Ca2La2O3Te2 (space group I4/mmm) was studied in HSE06, where its calculated band gap equals 2.88 eV. NiMnS2 (space group Pmma) was studied in r2SCAN, where its largest atomic moment equals 4.13 μB, its magnetisation equals 0.00 T and its lead of parallel spins over the best other order equals -269 meV per magnetic atom. YTeI (space group Pmmn) was studied in r²SCAN+rVV10, where its volume equals 38.1 Å³/atom. La3Cu3As4 (lanthanum copper arsenide) (space group R-3m) was studied in r²SCAN+rVV10, where its formation energy equals -1.09 eV/atom. Gd4O2N3H (space group R3m) was studied in r2SCAN, where its formation energy equals -2.15 eV/atom. CsKTe3 (space group Pmmm) was studied in PBE, where its formation energy equals -0.72 eV/atom. Within diffusion Monte Carlo on cohesion (with LDA's fixed nodes), Sr(NH3)2Cl2 (space group C2/m) is found to have a cohesive energy by diffusion Monte Carlo of 3.58 eV per atom. Within rev-vdW-DF2, LiAuI4 (lithium gold iodide) (space group P21/c) is found to have a formation energy of -0.45 eV/atom. PbPt2O6 (lead platinum oxide) (space group Pmn21) was studied in r2SCAN, where its magnetic moment equals 0.00 μB/atom. Within r²SCAN+U, MoF4 (molybdenum(IV) fluoride) (space group Cmmm) is found to have a lead of parallel spins over the best other order of -29 meV per magnetic atom. Within r²SCAN+U, kieserite-type MnSeO4·H2O is found to have a bulk modulus of 42 GPa. KLaTiTcO6 (space group P1) (bands: pbesol) was studied in constrained RPA (on PBEsol's bands without spin), where its repulsion U in the frontier d bands by constrained RPA equals 1.9 eV, its Hund's coupling J in the frontier d bands by constrained RPA equals 0.23 eV, its ratio U/W of the frontier d bands by constrained RPA equals 1.18 and its ratio of the cost of moving an electron between two ions to its orbitals' spread by hopping equals 1.55.